Crystal & Space group & Theory & Remark & Formation energy [eV per atom] \\
\hline
rhombohedral Zr$_3$S$_2$Se$_4$ & R3, #146 & vdW-DF-C09 & doubtful: it includes the strain energy of another functional's geometry & -1.56 \\